| compound | space group | system | theory | remark | result |
|---|---|---|---|---|---|
| polar orthorhombic (Pca21) ZrO2 with Ta on 6.25% of the cation sites and N on 3.12% of the anion sites | - | stress-free, one quasi-random Zr30Ta2O62N2 cell | GGA-PBEsol | not checked against measurements | Hill-averaged bulk modulus 209 GPa; Hill-averaged shear modulus 104 GPa |
| bare (100) face of Si with tilted dimers in p(2×2) periodicity | - | one impact of a neutral 5 eV H atom, at normal incidence, aiming point 0.1 Å from the highest Si atom, line of incidence 0.10 Å from surface Si and 1.82 Å from Si at a depth of 1.4 Å, substrate at 0 K | r2SCAN molecular dynamics | one trajectory, not a mean | largest depth attained by H along the inward normal from the uppermost host atom (negative above it) -0.90 angstrom; smallest projectile–Si internuclear distance during the collision 0.91 angstrom; peak recoil kinetic energy of any single Si atom in the slab 1.05 eV |
| rock-salt MgO | - | substitutional Pt impurity at the Mg site (Pt_Mg), q = +2, defect density 1×10²⁰ cm⁻³, without phonon-carrier scattering | r2SCAN + T-matrix and Boltzmann transport | this method missed its lab check on dopants that give free carriers; the defect's scattering is probably a little low | lattice thermal conductivity κL at 200 K 47.5 W/(m·K); lattice thermal conductivity κL at 400 K 28.2 W/(m·K); lattice thermal conductivity κL at 600 K 19.3 W/(m·K) |
| freestanding HfO2 membrane with (-101) faces and 8 cation layers, derived from the monoclinic P21/c polymorph | - | each surface carrying 2 added H2O per 35 Å² | LDA on r2SCAN+rVV10 geometries | not checked against measurements; sensitive to the arrangement of H | abs. face-to-face vacuum-level offset 0.00 eV |
| single Ni-for-Rh substitution in the uppermost atomic plane of Rh(110) | - | - | rev-vdW-DF2 | this method missed its lab check on pure metals | Ni-for-Rh replacement energy (reference states: ferromagnetic solid for Ni, elemental solid for Rh) -0.11 eV; E_segr from a like site at 5.2 Å depth to this site (negative if exothermic) -0.26 eV |
| ZnGaInO4 | P2/m | substitutional Fe impurity at the Ga site (Fe_Ga), Ga and Zn ordered in rows, charge 0, spin 5/2, about Cs symmetry, nucleus: O with 1 Ga at 1.88 Å, 1 Fe at 1.92 Å and 1 Zn at 1.99 Å, 1.92 Å from the atom with the most spin, mean of 2 alike | DD-PBE0 on HSE06 geometries | - | isotropic ¹⁷O hyperfine constant A_iso -12.4 MHz; anisotropic ¹⁷O hyperfine coupling constant b (A∥ = a + 2b) -2.14 MHz; electric quadrupole interaction constant eQV_zz/h of O-17 4.20 MHz; site spin magnetisation (Voronoi-cell integration) 0.144 electrons |
| an adlayer of PhEt on Ru(0001) | - | 1.59 nm² cell, PhEt: ethylbenzene | rev-vdW-DF2 | - | work function at a coverage of 0.6 per nm² 4.48 eV; average Bader charge per adsorbate at a coverage of 0.6 nm⁻² -0.33 e; work function at a coverage of 1.3 per nm² 3.92 eV; average Bader charge per adsorbate at a coverage of 1.3 nm⁻² -0.42 e; work function at a coverage of 1.9 per nm² 3.49 eV; average Bader charge per adsorbate at a coverage of 1.9 nm⁻² -0.50 e |
| amorphous SiO2 with 4.1 OH per nm² | - | reaction C2H5O* + H2O → EtOH + OH* at a full inhibitor layer of ethanol (bound by EtOH + OH* → C2H5O* + H2O; 3.4 per nm²), 1.45 nm² cell | rev-vdW-DF2//r2SCAN+rVV10 | r2SCAN+rVV10 missed its lab check on layers' densities and losses; one patch of a glass that a learned potential made; the slab has a lower form | E(adsorbed products) − E(separated reactants) -0.40 eV; reaction energy from the separated reactants to the separated products 0.15 eV; energy of desorption of the volatile product 0.55 eV |
| H2PO4⁻-assisted reaction Si(OSiH3)F2-OSiH3 + H2O (aq, Si-O cleavage, SiO2 cluster model) | - | 3 extra explicit H2O, [etchant] = 1 M, associative pathway | LC-ωPBE-D3(BJ)/SMD//B3LYP-D4 | this method missed its lab check | largest free energy barrier at 25 °C measured from the reactants or any preceding minimum 42.5 kJ mol⁻¹; log₁₀(k_TST/s⁻¹) per bond (25 °C, [etchant] = 1 M) 5.3 |
| bare Cu(111) | - | ordered monolayer of the thiol C12H10S (R-SH → RS* + ½ H2, R = biphenyl-4-yl), 4.55 molecules per nm², 2 per cell | rev-vdW-DF2 | this kind of calculation missed its lab check; without the metal adatoms that real thiolates bind | height of the monolayer's topmost atom above that of the uncoated surface, excluding hydrogen atoms 10.2 angstrom |
| gas-phase reaction Ti(NiPr2)4 → TiH(NiPr2)3 + iPrN=CMe2 | - | - | r2SCAN-D4//PBE0-D3(BJ) | not checked against measurements | ΔH‡_298K for a single step 186.3 kJ mol⁻¹ |
| reaction MoOCl4* + SiCl3* → MoOCl3* + SiCl4* on the Si-terminated Mo3Si(110) surface | - | - | optB88-vdW//rev-vdW-DF2 | the same calculation in rev-vdW-DF2 missed its lab check | energy barrier measured from the isolated adsorbed reactants 0.77 eV |
| gaseous Ru(C6H6)(chd) | - | name: (benzene)(1,3-cyclohexadiene)ruthenium | binary-encounter-Bethe (BEB) theory on Hartree-Fock orbitals with an ωB97M-V threshold | not checked against measurements; Hartree-Fock's electronic state may differ from DFT's | electron-impact total ionization cross section (TICS) at 50 eV 31.5 Å²; electron-impact total ionization cross section (TICS) at 70 eV 33.2 Å²; electron-impact total ionization cross section (TICS) at 100 eV 32.3 Å²; electron-impact total ionization cross section (TICS) at 200 eV 25.6 Å²; electron-impact total ionization cross section (TICS) at 500 eV 15.1 Å²; electron-impact total ionization cross section (TICS) at 1000 eV 9.15 Å² |
| aqueous oxidation of the Si-B bond of Si(OH)3-BH3⁻ (a cluster model of boron-doped silicon) by H2O2 | - | one-step oxidation pathway at c_etchant = 1 M, model with 3 additional explicit H₂O | ωB97M-V/C-PCM//B3LYP-D4 | this method missed its lab check; probably too high, as this functional overestimates saddles with a long O-O bond | Gibbs energy of the transition state relative to the separated reactants (Si-O forms, B-O forms, Si-B breaks, O-O breaks and H transfer, 25 °C) 134.7 kJ/mol |
| antiperovskite Y3TlC | Pm-3m | r2SCAN structure | r2SCAN with spin–orbit coupling | its Fermi surface is small, so slight doping could change this greatly | Sharvin conductance per unit area through the (001) plane 0.0140 ×10¹⁵ S/m²; Sharvin conductance per unit area through the (110) plane 0.0132 ×10¹⁵ S/m²; Sharvin conductance per unit area through the (111) plane 0.0134 ×10¹⁵ S/m² |
| single gas-phase pair of neutral Cl and Tl atoms | - | lowest-energy electronic solution found, head-on encounter, energy as ECM | scalar-relativistic r2SCAN | not checked against measurements; lacks spin-orbit coupling, which matters here | minimum interatomic separation R_min in a collision at 1 eV 1.827 angstrom; minimum interatomic separation R_min in a collision at 3 eV 1.758 angstrom; minimum interatomic separation R_min in a collision at 10 eV 1.605 angstrom; minimum interatomic separation R_min in a collision at 30 eV 1.389 angstrom; minimum interatomic separation R_min in a collision at 100 eV 1.106 angstrom |